First-principles data

With ωB97M-V/SMD//B3LYP-D4, we obtain for the aqueous cleavage of the Si-O bond of Si(OH)-O at a bridgehead of the cage Si(OSiH2O)3SiH (a cluster model of SiO2) by HF with H3O⁺ (with 3 extra water molecules treated explicitly, 1 mol L⁻¹ preassembled etchant, via an associative pathway) (remark: this method missed its lab check) a contribution of the gas-phase electronic energy to Δ‡G at T = 25 °C of 2.9 kJ mol⁻¹, a ΔΔG‡_solv (continuum model, 25 °C) of -14.3 kJ mol⁻¹, a vibrational zero-point term in the activation Gibbs energy at T = 25 °C of 17.3 kJ mol⁻¹, a thermal enthalpy contribution to the Gibbs free energy of activation at 25 °C of -3.4 kJ mol⁻¹ and an activation entropy term −TΔS‡ at 25 °C of 67.4 kJ mol⁻¹.
With LDA on rescaled PBEsol geometries, we obtain for the [011]-oriented step edge on the (100) face of Ir (iridium) (Fm-3m) (unreconstructed, monatomic height) (remark: not checked against measurements; not converged with the slab's thickness or the k-mesh; fitted to a few narrow terraces) a step-step interaction coefficient A (energy per unit length A/w², terrace width w) of 352 meV Å.
Calculations on Mg and Ge co-doped wurtzite AlN (4.17% and 4.17% of cation sites, respectively) (fully relaxed, single Al44Mg2Ge2N48 SQS) with PBEsol (remark: the same calculation in r2SCAN+rVV10 missed its lab check) yield an in-plane optical dielectric constant (perpendicular to c) of 4.60 and an ε∞ (E ∥ c) of 4.83.
With optB88-vdW//rev-vdW-DF2, we obtain for the reaction RuO(OH)* + H* → RuO* + H2O* on Ru(10-15) (remark: this method puts whole depositions too far uphill) a ΔE_rxn (species adsorbed separately) of 0.38 eV.
Calculations on the reaction N-H* + ZrCl4 → N-ZrCl3* + HCl (first ligand exchange) on β-Si3N4(0001) terminated with 6.0 NH2 and 6.0 NH groups per nm² (periodic surface cell, 1.50 nm²) with r2SCAN+rVV10 (remark: not checked against measurements) yield an energy change on going from the separated reactants to the separated products of -0.22 eV, an energy of the separated products relative to the separated reactants, at the best site found of -0.76 eV, a reaction energy excluding product desorption (separated reactants to adsorbed products) of -0.66 eV and an E_des of the gaseous product of 0.45 eV.
Calculations on a Ga atom (bonded to 4 O; 3.91 Å from the defect) at an O vacancy (charge +2; the missing O was bonded to 2 In and 1 Ga; nearest metals Ga at 2.1 Å, In at 2.4 Å, In at 2.8 Å, Ga at 3.5 Å and In at 3.8 Å) in non-crystalline InGaZnO4 formed by cooling at 270 kelvin per picosecond with HSE06 on r2SCAN geometries (remark: such values missed their lab check; a learned potential made the glass; includes a lasting rearrangement of the glass) yield a gallium-71 quadrupolar coupling C_Q of 23.1 MHz.
With r2SCAN on r2SCAN+rVV10 geometries, we obtain for a Cl atom (bonded to Zn; accepting an H bond from O; one of 2 alike) of intact adsorbed ZnCl2 on low-cristobalite SiO2 (101) facet terminated by single silanols at 4.9/nm² (adsorbate coverage of 0.61 per nm²) a ground-state partial charge on Cl from Bader analysis of -0.62 e, a Cl Bader charge (core-hole state, incl. hole charge) of 0.10 e and a ΔN_Bader of the adsorbate (core-hole state minus ground state, overestimates charge transfer) of 0.14.
Calculations on atomic F adsorbed on Ni/Si-terminated NiSi(010) (axes b < a < c) with detailed balance with unit sticking on r2SCAN+rVV10//rev-vdW-DF2 (remark: the same calculation in rev-vdW-DF2 missed its lab check on binding energies) yield a base-10 logarithm of the desorption rate constant in s⁻¹ at 200 °C of -43.0, a base-10 logarithm of the desorption rate constant in s⁻¹ at 300 °C of -33.0 and a base-10 logarithm of the desorption rate constant in s⁻¹ at 400 °C of -25.9.
Calculations on polar orthorhombic (Pca21) HfO2 with Mo on 6.25% of the cation sites and compensating vacancies on 3.12% of the cation sites (stress-free, one quasi-random Hf29Mo2O64 cell, uniform polarization reversal with oxygen crossing the cation planes, through Pbcm) with HSE06 on r2SCAN+rVV10 geometries yield a computed band-gap energy (at the transition state) of 2.97 eV.
With r2SCAN, we obtain for the (1 1 1) surface plane of Si (silicon) (Fd-3m) (slab: 28.3 Å, atomic plane spacing at cut: 2.36 Å, reconstruction cell: 3.85 × 6.66 Å, site: outermost Si) a Bader effective charge Q of 0.19 e and a shortest Si-Si interatomic distance of 2.279 Å.
With r2SCAN ΔSCF, we obtain for the nearest metal to an H on metal at an O vacancy holding one H (charge -1; with two electrons trapped on metals) in amorphous 5:1:6 indium-gallium-zinc oxide (remark: not checked against measurements; a learned potential made the glass; without the cell's charged background, about 0.2 eV higher per unit of positive charge; most sites may ionize in a larger cell; some sites aren't minima in HSE06; some sites include a lasting rearrangement of the glass; most sites are probably less stable than at charge +1) an avg. ΔBE(Ga 2p) (4 Ga sites, vs. mean Ga BE of the defect-free film) of 0.12 eV, a lowest Ga 2p chemical shift from the mean gallium binding energy in the defect-free film (4 sites where the atom is gallium) of -0.14 eV and a highest Ga 2p core-level shift among 4 Ga sites, relative to the mean Ga 2p binding energy of the defect-free film of 0.52 eV.
Calculations on the reaction [C4H9S]* + Ru(EtCp)2 → EtCp* + [C4H9S]Ru(EtCp) (Ru(EtCp)2 = bis(ethylcyclopentadienyl)ruthenium) at a full inhibitor layer of butanethiol (bound by BuSH → C4H9S* + ½ H2; 6.1 per nm²), less one molecule per cell, on bare Cu(111) slab (simulation cell cross-section 1.48 nm²) with optB88-vdW//r2SCAN+rVV10 (remark: not checked against measurements; a higher saddle may lie on the way; an inhibitor lifts off the surface, over an unknown barrier; an unconfirmed saddle; includes a rearrangement of the surface; the top may be a constrained point on the way into the layer) yield a ΔE‡ relative to the separated reactants of 1.82 eV and an activation barrier from the adsorbed state of 2.84 eV.